formula  space group  system  method  remark  result
the Σ99 (7 7 10)[1-10] symmetric tilt grain boundary in bcc W  -  -  PBEsol + Landauer transport  the same calculation in r2SCAN missed its lab check  AR 1.14 fΩ m²; average electron reflection coefficient 51.5 %; ballistic Landauer conductance per unit area 0.4495 ×10¹⁵ S/m²
HfO$_2$(-111) (monoclinic, hydroxylated, terminal OH 2.3/nm², bridging OH 2.3/nm²)  -  band of the O-H stretch of OH bonded to two Hf (one mode per cell) at the reacting site after the step O-H* + HfBr4 → O-HfBr3* + HBr, supercell cross-section 1.3 nm²  rev-vdW-DF2  not checked against measurements; the product may have lower forms  IR intensity per cell from the dynamic dipole normal to the surface 0.6 km/mol
CH$_3$NH* → CH$_3$* + NH* on Al-terminated Al$_3$Ti(110)  -  -  optB88-vdW//rev-vdW-DF2  the same calculation in rev-vdW-DF2 missed its lab check  E$_a$ from the adsorbed reactant 1.72 eV
AlEt3 adsorbed on bare α-Al2O3(0001)  -  non-dissociative adsorption, θ = 0.73 nm⁻²  r²SCAN+rVV10  at best metastable, as a reacted form is lower in r2SCAN+rVV10  net Bader charge of the adsorbate 0.03 e; vacuum level shift upon adsorption -0.17 eV
amorphous Ga2O3  -  Ga atom (bonded to 5 O; 3.71 Å from the defect) at an O vacancy (charge 0; the missing O was bonded to 3 Ga; nearest metals Ga at 1.5 Å, Ga at 1.6 Å, Ga at 2.5 Å, Ga at 3.3 Å and Ga at 3.3 Å)  r²SCAN  such values missed their lab check; a learned potential made the glass  C_Q(⁷¹Ga) -25.5 MHz; EFG tensor asymmetry 0.33
V_Si near the fully strained Si$_{0.75}$Ge$_{0.25}$/Si(001) heterointerface  -  4.8 Å deep on the Si side of interface 1, 4 Si bonds at the site  r²SCAN  one site in one model; shallow levels aren't counted  most stable defect charge state with the Fermi energy at the valence-band maximum of Si$_{0.75}$Ge$_{0.25}$ 0.00 e; charge state with the lowest formation energy for E$_F$ at the CBM of Si$_{0.75}$Ge$_{0.25}$ -2 e
diamond cubic Si  Fd-3m  Mg on Si's site, charge -1, spin 1/2, about C3v symmetry, nucleus: Si with 4 Si at 2.32 to 2.36 Å, 2.32 Å from the atom with the most spin, mean of 3 alike  HSE06  rough, as it's sensitive to the k-mesh; the isotropic part lacks core polarization  ²⁹Si isotropic hyperfine coupling constant 5.88 MHz; ²⁹Si anisotropic hyperfine parameter b (with A∥ = a + 2b) -2.31 MHz
clean Ru(0001) surface  -  C atom (bonded to 3 H and N; one of 2 alike) of intact adsorbed SiMe3(NMe2), areal coverage of 0.99 per square nanometer  RPBE ΔSCF on r²SCAN+rVV10 geometries  its lab check passed, but had no case like this  C 1s core-level binding energy (CLBE, Fermi-level reference, aligned to one measured peak) 285.47 eV